[r²SCAN] TaNbRu4Co2 [P4/mmm], Co_Ru^{0} center, 32 atoms/cell: mean outward relaxation of the nearest neighbours around the defect = -0.028 Å, displacement d_max of the most displaced host atom = 0.036 Å
[r²SCAN] Sn2Si6C7Ge [R3m], V_C^{0} center (site 6 of 7), 48 atoms/cell: mean outward relaxation of the nearest neighbours around the defect = -0.106 Å, displacement d_max of the most displaced host atom = 0.470 Å
[PBEsol] VCrMnSi [F-43m], Vac_Cr^{0} center, 32 atoms/cell: mean outward relaxation of the nearest neighbours around the defect = -0.084 Å, displacement d_max of the most displaced host atom = 0.095 Å
[r²SCAN] Sn5Ge7 [P2], V_Ge^{0} center (site 2 of 4), 24 atoms/cell: mean outward relaxation of the nearest neighbours around the defect = -0.524 Å, displacement d_max of the most displaced host atom = 2.268 Å
[r²SCAN] K4RuN6O12 [R-3], V_N^{0} center, 46 atoms/cell: mean outward relaxation of the nearest neighbours around the defect = -0.577 Å, displacement d_max of the most displaced host atom = 1.133 Å
[r²SCAN] YZr2Zn [P4mm], V_Zn^{0} center, 32 atoms/cell: mean outward relaxation of the nearest neighbours around the defect = -0.033 Å, displacement d_max of the most displaced host atom = 0.100 Å
[r²SCAN] Mg2Cd3SSe4 [Cm], V_Se^{0} center (site 2 of 4), 30 atoms/cell: mean outward relaxation of the nearest neighbours around the defect = -0.372 Å, displacement d_max of the most displaced host atom = 0.678 Å
[r²SCAN] AuSn3Te4 [R3m], neutral Te-on-Au antisite, 32-atom cell: mean outward relaxation of the nearest neighbours around the defect = 0.300 Å, displacement d_max of the most displaced host atom = 0.347 Å
[r²SCAN] Sr2Rh4AgSn3 [P-4m2], Sn_Rh^{0} center (site 1 of 3), 30 atoms/cell: mean outward relaxation of the nearest neighbours around the defect = 0.210 Å, displacement d_max of the most displaced host atom = 0.226 Å
[r²SCAN] In2B2As3Sb [Cm], In_Sb^{0} center, 48 atoms/cell (remark: doubtful: the result may have an error that comes from the set-up or the analysis): mean outward relaxation of the nearest neighbours around the defect = 0.106 Å
[r²SCAN] Fe6CoGe [R-3m], V_Co^{0} center, 32 atoms/cell: mean outward relaxation of the nearest neighbours around the defect = -0.084 Å, displacement d_max of the most displaced host atom = 0.102 Å
[r2SCAN+D3(BJ)] CdAt2 [R-3m], neutral At-on-Cd antisite (site 1 of 2), 24-atom cell: mean outward relaxation of the nearest neighbours around the defect = 0.288 Å, displacement d_max of the most displaced host atom = 0.289 Å
[r²SCAN] Hf2NbAg [P4/mmm], neutral Hf vacancy, 32-atom cell: mean outward relaxation of the nearest neighbours around the defect = -0.037 Å, displacement d_max of the most displaced host atom = 0.231 Å
[r²SCAN] ZrCu7Al5 [Cm], V_Al^{0} center (next to 4 Al, 6 Cu and 2 Zr), 26 atoms/cell: mean outward relaxation of the nearest neighbours around the defect = -0.047 Å, displacement d_max of the most displaced host atom = 0.144 Å
[r²SCAN] PtPdCu6 [P4/mmm], V_Pt^{0} center, 32 atoms/cell: mean outward relaxation of the nearest neighbours around the defect = -0.051 Å, displacement d_max of the most displaced host atom = 0.054 Å
[HSE06] K3InBr4 [I4/mmm], V_In^{0} center, 32 atoms/cell: mean outward relaxation of the nearest neighbours around the defect = 0.327 Å, displacement d_max of the most displaced host atom = 0.428 Å
[r²SCAN] Be3HgZn2Te6 [P3m1], neutral Te vacancy (next to 3 Be and 1 Zn), 36-atom cell: mean outward relaxation of the nearest neighbours around the defect = -0.017 Å, displacement d_max of the most displaced host atom = 1.375 Å
[r²SCAN] Fe2AlSi [Pm-3m], V_Si^{0} center (site 2 of 2), 32 atoms/cell: mean outward relaxation of the nearest neighbours around the defect = -0.075 Å, displacement d_max of the most displaced host atom = 0.075 Å
[r²SCAN] In8P3As5 [R3m], V_In^{0} center (site 5 of 8), 48 atoms/cell: mean outward relaxation of the nearest neighbours around the defect = -0.206 Å, displacement d_max of the most displaced host atom = 0.271 Å
[r²SCAN] Ta5NbRh2 [P-4m2], V_Ta^{0} center (site 1 of 2), 32 atoms/cell: mean outward relaxation of the nearest neighbours around the defect = -0.025 Å, displacement d_max of the most displaced host atom = 0.205 Å
[r²SCAN] Rb2FeI4 [P21], V_I^{0} center (site 1 of 4), 28 atoms/cell: mean outward relaxation of the nearest neighbours around the defect = 0.475 Å, displacement d_max of the most displaced host atom = 0.699 Å
[r²SCAN] Fe12B5Si [Immm], V_Fe^{0} center (3-fold site), 36 atoms/cell: mean outward relaxation of the nearest neighbours around the defect = -0.054 Å, displacement d_max of the most displaced host atom = 0.096 Å
[r2SCAN+D3(BJ)] Sn5S6Se4 [P-3m1], V_S^{0} center (site 2 of 3), 45 atoms/cell: mean outward relaxation of the nearest neighbours around the defect = 0.093 Å, displacement d_max of the most displaced host atom = 0.610 Å
[HSE06] PbCd5Se6 [R3], V_Cd^{0} center (site 2 of 3), 24 atoms/cell: mean outward relaxation of the nearest neighbours around the defect = 0.015 Å, displacement d_max of the most displaced host atom = 0.337 Å
[r²SCAN] MgPd4In3 [I4/mmm], V_Mg^{0} center, 32 atoms/cell: mean outward relaxation of the nearest neighbours around the defect = 0.007 Å, displacement d_max of the most displaced host atom = 0.090 Å
[r²SCAN] HfTa3C4 [I4/mmm], neutral Ta vacancy (site 2 of 2), 32-atom cell: mean outward relaxation of the nearest neighbours around the defect = 0.075 Å, displacement d_max of the most displaced host atom = 0.109 Å
[r²SCAN] Ti3Ta2Nb2Ru7 [Pm], neutral Ta vacancy (site 1 of 2), 28-atom cell: mean outward relaxation of the nearest neighbours around the defect = -0.030 Å, displacement d_max of the most displaced host atom = 0.314 Å
[r²SCAN] ScZrPSe [R3m], P_Se^{0} center, 52 atoms/cell: mean outward relaxation of the nearest neighbours around the defect = -0.084 Å, displacement d_max of the most displaced host atom = 0.107 Å
[r²SCAN] La2Zn4SnGe3 [P-4m2], V_La^{0} center, 30 atoms/cell: mean outward relaxation of the nearest neighbours around the defect = -0.044 Å, displacement d_max of the most displaced host atom = 0.182 Å
[r²SCAN] Sc2Te3 [C2/m], V_Te^{0} center (site 2 of 2), 30 atoms/cell: mean outward relaxation of the nearest neighbours around the defect = 0.296 Å, displacement d_max of the most displaced host atom = 0.336 Å
[r²SCAN] Ca4AuAg2 [R-3m], neutral Ca vacancy (5-fold site), 28-atom cell: mean outward relaxation of the nearest neighbours around the defect = 0.158 Å, displacement d_max of the most displaced host atom = 0.286 Å
[r²SCAN] Ta4WC2N3 [P3m1], V_Ta^{0} center (site 2 of 4), 40 atoms/cell: mean outward relaxation of the nearest neighbours around the defect = 0.100 Å, displacement d_max of the most displaced host atom = 0.154 Å